Calculated properties

[PBEsol] Sc2GaAlO6 (R3): mixing energy relative to Sc₃AlO₆ and Ga₃AlO₆ in the R3 structure = 8.896 meV atom⁻¹